Task: estimate the r2SCAN meta-GGA result for hexagonal Y3RhGa5 (P-62m, no. 189).
Answer: 4p-projected electron count per Ga site in the occupied bands 2.2 and normalized first moment of the occupied Ga 4p projected density of states about EF -2.61 eV

Task: estimate the r2SCAN meta-GGA result for Y2NiN2 (I4/mmm).
Answer: 4d-projected electron count per Y site in the occupied bands 1.6, normalized first moment of the occupied Y 4d projected density of states about EF -2.94 eV, 3d-projected electron count per Ni site in the occupied bands 8.7, normalized first moment of the occupied Ni 3d projected density of states about EF -1.58 eV, 2p-projected electron count per N site in the occupied bands 4.2 and normalized first moment of the occupied N 2p projected density of states about EF -3.41 eV

Q: What does r2SCAN meta-GGA give for rhombohedral Ti3Ru4Zn (R-3m, no. 166)?
A: The 3d-projected electron count per Ti site in the occupied bands is 2.8, the normalized first moment of the occupied Ti 3d projected density of states about EF is -2.32 eV, the 4d-projected electron count per Ru site in the occupied bands is 7.5, the normalized first moment of the occupied Ru 4d projected density of states about EF is -2.38 eV, the 3d-projected electron count per Zn site in the occupied bands is 9.9 and the normalized first moment of the occupied Zn 3d projected density of states about EF is -6.89 eV.

Task: estimate the r2SCAN meta-GGA result for cubic TlCu3S3 (Pm-3n, no. 223).
Answer: 6s-projected electron count per Tl site in the occupied bands 2.0, normalized first moment of the occupied Tl 6s projected density of states about EF -4.98 eV, 6p-projected electron count per Tl site in the occupied bands 0.9, 3d-projected electron count per Cu site in the occupied bands 9.6, normalized first moment of the occupied Cu 3d projected density of states about EF -2.51 eV and 3p-projected electron count per S site in the occupied bands 4.8

Task: estimate the r2SCAN meta-GGA result for Ca3AlN3 (Cmcm).
Answer: 3p-projected electron count per Al site in the occupied bands 1.2, DOS-weighted average of E − E_VBM over occupied Al 3p states -2.49 eV, 2p-projected electron count per N site in the occupied bands 4.7 and DOS-weighted average of E − E_VBM over occupied N 2p states -1.63 eV

Task: estimate the r2SCAN+rVV10 result for Ni2P2Se3S3 (P1).
Answer: 3d-projected electron count per Ni site in the occupied bands 8.5, DOS-weighted average of E − E_VBM over occupied Ni 3d states -2.23 eV, 3p-projected electron count per P site in the occupied bands 3.0, 4p-projected electron count per Se site in the occupied bands 4.4, DOS-weighted average of E − E_VBM over occupied Se 4p states -2.89 eV and 3p-projected electron count per S site in the occupied bands 4.6

Task: estimate the r2SCAN+rVV10 result for monoclinic FrBaNbS4 (P2_1/m, no. 11).
Answer: 5p-projected electron count per Ba site in the occupied bands 6.0, DOS-weighted average of E − E_VBM over occupied Ba 5p states -12.00 eV, 4d-projected electron count per Nb site in the occupied bands 3.9, 3p-projected electron count per S site in the occupied bands 4.8 and DOS-weighted average of E − E_VBM over occupied S 3p states -1.57 eV

Task: estimate the r2SCAN+U result for trigonal AgNiAlF6 (P-31c, no. 163).
Answer: 4d-projected electron count per Ag site in the occupied bands 10, DOS-weighted average of E − E_VBM over occupied Ag 4d states -0.55 eV, 3d-projected electron count per Ni site in the occupied bands 8.1, DOS-weighted average of E − E_VBM over occupied Ni 3d states -3.05 eV, 3p-projected electron count per Al site in the occupied bands 0.5 and DOS-weighted average of E − E_VBM over occupied Al 3p states -5.81 eV

Q: What does r2SCAN meta-GGA give for rhombohedral RbBa2Os3O12 (R-3m, no. 166)?
A: The 4p-projected electron count per Rb site in the occupied bands is 5.9, the normalized first moment of the occupied Rb 4p projected density of states about EF is -10.29 eV, the 5p-projected electron count per Ba site in the occupied bands is 5.9, the normalized first moment of the occupied Ba 5p projected density of states about EF is -12.70 eV, the 5d-projected electron count per Os site in the occupied bands is 5.0 and the normalized first moment of the occupied Os 5d projected density of states about EF is -5.75 eV.

Task: estimate the r2SCAN meta-GGA result for monoclinic Nb4V2Zn3C3 (C2/c, no. 15).
Answer: 4d-projected electron count per Nb site in the occupied bands 4.3, normalized first moment of the occupied Nb 4d projected density of states about EF -2.92 eV, 3d-projected electron count per V site in the occupied bands 3.9, normalized first moment of the occupied V 3d projected density of states about EF -2.24 eV, 3d-projected electron count per Zn site in the occupied bands 9.9 and normalized first moment of the occupied Zn 3d projected density of states about EF -6.99 eV

Q: What does r2SCAN+U+rVV10 give for triclinic BaAgCu2Cl6 (P-1, no. 2)?
A: The 3p-projected electron count per Cl site in the occupied bands is 5.6 and the normalized first moment of the occupied Cl 3p projected density of states about EF is -2.91 eV.

Task: estimate the r2SCAN meta-GGA result for tetragonal SrCu4AsP2 (P4/mmm, no. 123).
Answer: 3d-projected electron count per Cu site in the occupied bands 9.7, normalized first moment of the occupied Cu 3d projected density of states about EF -3.27 eV, 4s-projected electron count per As site in the occupied bands 1.7, normalized first moment of the occupied As 4s projected density of states about EF -11.86 eV, 4p-projected electron count per As site in the occupied bands 4.4 and normalized first moment of the occupied As 4p projected density of states about EF -4.01 eV

Task: estimate the r2SCAN meta-GGA result for rhombohedral Cr2GeN (R-3m, no. 166).
Answer: 3d-projected electron count per Cr site in the occupied bands 4.8, normalized first moment of the occupied Cr 3d projected density of states about EF -2.58 eV, 4s-projected electron count per Ge site in the occupied bands 1.4, normalized first moment of the occupied Ge 4s projected density of states about EF -9.04 eV, 4p-projected electron count per Ge site in the occupied bands 2.8 and normalized first moment of the occupied Ge 4p projected density of states about EF -3.87 eV

Task: estimate the r2SCAN meta-GGA result for K2Mo2O3(O2)4·4H2O (P-1).
Answer: 1s-projected electron count per H site in the occupied bands 0.4 and DOS-weighted average of E − E_VBM over occupied H 1s states -7.46 eV

Q: What does r2SCAN+rVV10 give for triclinic C26H36N4O8Zn (P-1, no. 2)?
A: The 2p-projected electron count per C site in the occupied bands is 2.8, the DOS-weighted average of E − E_VBM over occupied C 2p states is -4.82 eV, the 2p-projected electron count per O site in the occupied bands is 4.9 and the DOS-weighted average of E − E_VBM over occupied O 2p states is -3.49 eV.

Task: estimate the r2SCAN+rVV10 result for monoclinic Ba2InTaS6 (P2_1/c, no. 14).
Answer: 3p-projected electron count per S site in the occupied bands 4.9 and DOS-weighted average of E − E_VBM over occupied S 3p states -1.83 eV